DFT results

LaRuAl3 (P63/mmc) was studied in r2SCAN, where its atomic volume equals 20.4 Å3/atom.